Computed values

HSE06 ΔSCF on r²SCAN+rVV10 geometries gives an N atom (in C6H17HfN3; bonded to 2 C and Hf, and to Si of the surface) of reacted Hf(NMe2)4 (split into C6H17HfN3 (on N and Si), H (on N) and C2H6N (on Si)) on clean β-Si<sub>3</sub>N<sub>4</sub>(10-10) surface (0.76 nm⁻² coverage) (remark: its lab check passed, but had no case like this; other products may be lower) a core-level N 1s binding energy (from the vacuum level of the adsorbate-free surface, calibrated to one measured line) of 405.90 eV and a core-level N 1s binding-energy shift (relative to the substrate's own line) of 2.31 eV.